Ba2PrSbO6 in #148 by r2SCAN => electron mass (in the ab plane) 0.51 m_e, electron mass (along c) 0.54 m_e
YNb2O5N in #1 by r2SCAN => electron mass (at 4° from the normal to the bc plane) 5.1 m_e, electron mass (at 9° from b) 22 m_e, electron mass (at 9° from the normal to the ab plane) 47 m_e
calcium silver fluoride Ca2Ag2F7 in #12 by r2SCAN => electron mass (at 19° from c) 8.7 m_e, electron mass (along b) 20 m_e, electron mass (at 19° from the normal to the bc plane) 25 m_e
C11H17ClO2 in P-1 by r²SCAN+rVV10 => electron mass (at 16° from [110]) 2.6 m_e, electron mass (at 10° from [1−10]) 3.5 m_e, electron mass (at 12° from c) 12 m_e
nickel vanadium bromide NiVBr6 in #162 by r²SCAN+U+rVV10 => electron mass (in the ab plane) 4.8 m_e, electron mass (along c) 1.7 m_e
CmHI2 in #160 by r²SCAN+rVV10 => electron mass (in the ab plane) 37 m_e
TlSbTe2 in R-3m by r²SCAN+rVV10 => electron mass (in the ab plane) 0.13 m_e, electron mass (along c) 0.14 m_e
strontium silver gallium fluoride SrAg2GaF8 in #10 by r2SCAN => electron mass (along b) 1.8 m_e, electron mass (at 17° from c) 14 m_e, electron mass (at 17° from the normal to the bc plane) 31 m_e
monoclinic Nd4Al2O9 by r2SCAN => electron mass (at 18° from [101]) 0.52 m_e, electron mass (across that direction) 0.56 m_e
C10H8Cl4O6Pb in #15 by r²SCAN+rVV10 => electron mass (along b) 2.6 m_e, electron mass (at 11° from a) 3.6 m_e, electron mass (at 11° from the normal to the ab plane) 18 m_e
NaHP2O6 in C2/c by r2SCAN => electron mass (at 24° from c) 0.54 m_e, electron mass (along b) 0.58 m_e, electron mass (at 19° from [101]) 0.59 m_e
K2CuNbS4 in Fddd by r²SCAN+rVV10 => electron mass (along a) 1.1 m_e, electron mass (along b) 1.6 m_e, electron mass (along c) 15 m_e
Na5Er4Si4O16F in #82 by r2SCAN => electron mass (in the ab plane) 0.49 m_e, electron mass (along c) 0.53 m_e
magnesium vanadium oxide Mg3VO4 in #13 by r²SCAN+U => electron mass (at 30° from a) 0.38 m_e, electron mass (along b) 0.39 m_e, electron mass (at 30° from the normal to the ab plane) 0.39 m_e
rubidium cadmium hydride Rb2CdH4 in #62 by r2SCAN => electron mass (along a) 0.54 m_e, electron mass (along b) 0.57 m_e, electron mass (along c) 1.9 m_e
AgCuF4 in C2/c by r2SCAN => electron mass (along b) 1.0 m_e, electron mass (at 5° from the normal to the ab plane) 2.6 m_e, electron mass (at 5° from a) 7.1 m_e
Sr2LaInSe5 in Cmc21 by r²SCAN+rVV10 => electron mass (along a) 0.17 m_e, electron mass (along c) 0.28 m_e, electron mass (along b) 0.62 m_e
Mg2MnSbO6 in #11 by r²SCAN+U => electron mass (along b) 0.79 m_e, electron mass (along c) 3.8 m_e
barium gallium titanium telluride Ba2GaTiTe5 in #36 by r²SCAN+rVV10 => electron mass (along a) 0.23 m_e, electron mass (along c) 0.43 m_e, electron mass (along b) 4.2 m_e
Ba2Mn2OSe2F2 in I4/mmm by r2SCAN => electron mass (in the ab plane) 0.73 m_e, electron mass (along c) 8.5 m_e
RbAl(NH2)4 in #85 by r²SCAN+rVV10 => electron mass (in the ab plane) 0.41 m_e, electron mass (along c) 0.48 m_e
C17H15N2O3P in #2 by r²SCAN+rVV10 => electron mass (at 19° from a) 5.5 m_e, electron mass (at 16° from [10−1]) 11 m_e, electron mass (at 7° from the normal to the ac plane) 29 m_e
C2H7IN6 in #33 by r²SCAN+rVV10 => electron mass (along c) 7.1 m_e
SrCdSbBr in #166 by r²SCAN+rVV10 => electron mass (in the ab plane) 0.087 m_e, electron mass (along c) 21 m_e
gold iodide AuI in #138 by r²SCAN+rVV10 => electron mass (in the ab plane) 0.55 m_e, electron mass (along c) 0.39 m_e
Tl2SnSeS in #11 by r²SCAN+rVV10 => electron mass (along b) 0.25 m_e, electron mass (at 6° from c) 0.29 m_e, electron mass (at 6° from the normal to the bc plane) 0.72 m_e
strontium hafnium sulfide SrHfS3 in #11 by r2SCAN => electron mass (along b) 0.35 m_e, electron mass (along a) 0.72 m_e, electron mass (normal to the ab plane) 38 m_e
Ca7GeN6 in #60 by r2SCAN => electron mass (along b) 0.35 m_e, electron mass (along c) 0.39 m_e, electron mass (along a) 0.41 m_e
sodium molybdenum fluoride Na2MoF8 in #1 by r2SCAN => electron mass (at 10° from a) 6.4 m_e, electron mass (at 18° from b) 10 m_e
barium calcium selenide BaCaSe2 in #129 by r²SCAN+rVV10 => electron mass (in the ab plane) 0.31 m_e, electron mass (along c) 4.5 m_e
FrAuCl4 in C2/c by r²SCAN+rVV10 => electron mass (along a) 1.0 m_e, electron mass (along b) 3.9 m_e, electron mass (normal to the ab plane) 27 m_e
lanthanum technetium bromide La7TcBr12 in #148 by r²SCAN+rVV10 => electron mass (in the ab plane) 26 m_e, electron mass (along c) 0.22 m_e